{"formula": "NOTa", "sg": "I41md", "xc": "optB88-vdW", "total energy with respect to the P21/c structure [meV atom⁻¹]": 90.60}